PBEsol gives Zr2TiC2 (C2/m, No. 12) a ΔHf of -0.8 eV per atom.
PBEsol predicts that Cs3K2NaAs2 (C2/m, No. 12) has a ΔHf of -0.2 eV per atom.
HSE06 predicts that La3Pt2Si4 (C2/m, No. 12) (remark: doubtful: it includes the strain energy of another functional's geometry) has a ΔHf of -1.2 eV per atom.
r2SCAN predicts that SrRh2 (P63/mmc) has a ΔHf of -0.3 eV per atom.
PET-OMAD-S+D3(BJ) (machine-learned potential) gives In4TeSe2S (Pm, No. 6) a ΔHf of -0.4 eV per atom.
LDA predicts that CuSn4 (Ccce, No. 68) (remark: doubtful: it includes the strain energy of another functional's geometry) has a ΔHf of 0.0 eV per atom.
BLYP gives AgCuGa2Te2Se2 (C2) (remark: doubtful: it includes the strain energy of another functional's geometry) a ΔHf of -0.4 eV per atom.
PBEsol gives ScLiHfSe4 (Imma, No. 74) a ΔHf of -1.5 eV per atom.
MACE-MPA-0 (machine-learned potential) predicts that Ca3ZrPd4 (P4/mmm, No. 123) has a ΔHf of -0.7 eV per atom.
PET-OMat-S (machine-learned potential) predicts that Y5P4Sb (R-3m, No. 166) has a ΔHf of -1.5 eV per atom.
LDA gives nickel diantimonide (Pa-3, No. 205) (remark: doubtful: it includes the strain energy of another functional's geometry) a ΔHf of -0.2 eV per atom. In the lab, NiSb2 (ε, Pnnm) shows a formation enthalpy of -74.1 kJ/mol.
BEEF-vdW gives La5NO2Se2S2 (C2/m) (remark: doubtful: it includes the strain energy of another functional's geometry) a ΔHf of -2.5 eV per atom.